| Compound | Space group | Case | Method | Remark | Result |
|---|---|---|---|---|---|
| Cu2CaBaSi2 | Pmm2 | - | RPBE | - | volume 23.9 Å³ per atom |
| AlGaP2 | P-4m2 | (100) in-plane biaxial strain of -0.8% | LDA | - | hole mass (harmonic mean over directions) 0.264 m_e |
| ZnHgSe2 | P3m1 | - | mBJ | - | calculated band gap 0.92 eV |
| Zr2BiRbO6 | P4/mmm | - | PBE | doubtful | hole mass (harmonic mean over directions) 1.842 m_e |